First-principles data

Compound; Symmetry; Case; Theory; Remark; Result
ruthenium metal; P6_3/mmc; randomly distributed P_Ru substitutional defects, defect-to-lattice-site ratio 12.0:100; PBEsol; -; density of states at the Fermi level 0.82 states/(eV atom)
molybdenum; Im-3m; freestanding [100]-oriented nanowire, 1.01 nm in diameter,, periodic cell containing 16 atoms; r2SCAN; -; density of states at the Fermi level 1.13 states/(eV atom)
tantalum phosphide; I4_1md; unsupported (112) film with a thickness of 0.43 nm, made, 4 atomic planes, top and bottom surfaces differ, upper one terminated by Ta; PBEsol + non-self-consistent spin-orbit coupling on rescaled r²SCAN geometries; -; density of states at the Fermi level 0.112 states/(eV atom)
copper dialuminide; I4/mcm; random distribution of interstitial nitrogen, defect-to-lattice-site ratio 6.2:100; r²SCAN on PBEsol geometries; -; density of states at the Fermi level 0.27 states/(eV atom)
IrAl intermetallic; Pm-3m; freestanding [111]-oriented nanowire, 0.57 nm in diameter,, 10-atom Al5Ir5 repeat unit; PBEsol + non-self-consistent spin-orbit coupling on rescaled r²SCAN geometries; -; density of states at the Fermi level 0.756 states/(eV atom)
Ir; Fm-3m; randomly placed Al atoms on Ir sites, 5.8 per 100 lattice sites; r²SCAN on PBEsol geometries; -; density of states at the Fermi level 0.83 states/(eV atom)
titanium mononitride; Fm-3m; unsupported (100) film with a thickness of 0.64 nm, made, 3 layers of atoms, upper face decorated with ordered chlorine adatoms at an areal density of 5.6 nm⁻²; RPBE on rescaled r²SCAN geometries; -; Fermi-level DOS normalized per conductor atom 0.352 states/(eV atom)
WSi2; I4/mmm; free-standing 1.26 nm diameter [110] nanowire, 42 atoms per repeat, as W14Si28; PBEsol + non-self-consistent spin-orbit coupling on rescaled r²SCAN geometries; "functionals differ widely on its moments; its moments gain little, and may vanish with more k-points"; density of states at the Fermi level 0.472 states/(eV atom)
rhodium aluminide; Pm-3m; randomly distributed Al_Rh substitutional defects, c = 6.1/100 per lattice site, or 12% relative to Rh sites only; LDA on PBEsol geometries; -; density of states at the Fermi level 0.39 states/(eV atom)
Cu; Fm-3m; free-standing 1.27 nm diameter [111] nanowire, 69 atoms per repeat; r2SCAN; -; density of states at the Fermi level 0.418 states/(eV atom)
tungsten; Im-3m; randomly distributed P_W substitutional defects, defect-to-lattice-site ratio 12.0:100; r²SCAN on PBEsol geometries; -; density of states at the Fermi level 0.45 states/(eV atom)
molybdenum phosphide; P-6m2; unsupported (0001) film with a thickness of 0.8 nm, made, ordered array of 5.5 chlorine adatoms per nm² on the upper face of 5 atomic layers ending in molybdenum on both sides; RPBE on rescaled r²SCAN geometries; -; Fermi-level DOS normalized per conductor atom 1.14 states/(eV atom)
Mo3Al; Pm-3n; randomly placed interstitial O atoms, 6.2 per 100 lattice sites; r²SCAN on PBEsol geometries; -; density of states at the Fermi level 0.47 states/(eV atom)
ruthenium aluminide; Pm-3m; atomic site-swapping disorder, chemical long-range order 0.91 on a scale from 0 for random to 1 for ordered; PBEsol; run without spin, though such a defect may be magnetic; "density of states at the Fermi level 0.80 states/(eV atom); total energy per atom referenced to the perfect lattice 0.051 eV/atom"
RhSi; P213; free-standing 0.59 nm diameter [110] nanowire, 14 atoms per repeat, as Rh7Si7; RPBE on rescaled r²SCAN geometries; -; density of states at the Fermi level 0.654 states/(eV atom)
nickel monosilicide; Pnma; freestanding [100]-oriented nanowire, 0.42 nm in diameter,, 6-atom Ni3Si3 repeat unit; RPBE on rescaled r²SCAN geometries; partly reconstructed from the ideal cut; Fermi-level density of states D(EF) after broadening (EF lying in the energy gap) 0.0584 states/(eV atom)
titanium disilicide; Fddd; unsupported (001) film with a thickness of 0.64 nm, made, 3-atomic-layer slab with an ordered overlayer of 5.1 O atoms per nm² adsorbed on its upper surface, axes chosen so that a < b < c; RPBE on rescaled r²SCAN geometries; -; Fermi-level DOS normalized per conductor atom 0.521 states/(eV atom)
amorphous Al3Y; -; melt-quenched; r²SCAN on PBEsol geometries; a learned potential made the glass; "N(EF) 0.45 states/(eV atom); energy above the P63/mmc crystal 0.198 eV/atom"
cobalt aluminide; Pm-3m; freestanding [110]-oriented nanowire, 0.66 nm in diameter,, 12-atom Al6Co6 repeat unit; PBEsol; -; density of states at the Fermi level 0.814 states/(eV atom)
niobium arsenide; I4_1md; unsupported (112) film with a thickness of 1.13 nm, made, 10 atomic planes, top and bottom surfaces differ, upper one terminated by Nb; r2SCAN; "magnetic here, unlike the bulk, perhaps spuriously; functionals differ widely on its moments"; density of states at the Fermi level 0.207 states/(eV atom)
gold; Fm-3m; freestanding [111]-oriented nanowire, 0.99 nm in diameter,, periodic cell containing 31 atoms; PBEsol + non-self-consistent spin-orbit coupling on rescaled r²SCAN geometries; -; density of states at the Fermi level 0.462 states/(eV atom)
tantalum monocarbide; Fm-3m; randomly distributed S_C substitutional defects, c = 12.0/100 per lattice site, or 24% relative to C sites only; LDA on PBEsol geometries; -; density of states at the Fermi level 0.36 states/(eV atom)
hafnium disilicide; Cmcm; atomic site-swapping disorder, chemical long-range order 0.76 on a scale from 0 for random to 1 for ordered; PBEsol; the lattice partly rebuilt itself on relaxing; "density of states at the Fermi level 0.33 states/(eV atom); total energy per atom referenced to the perfect lattice 0.220 eV/atom"
dinickel silicide; Pnma; randomly distributed Si_Ni substitutional defects, c = 12.0/100 per lattice site, or 18% relative to Ni sites only; LDA on PBEsol geometries; "many defects may have changed form on relaxing; a cell changed shape, which a film might not allow"; density of states at the Fermi level 0.41 states/(eV atom)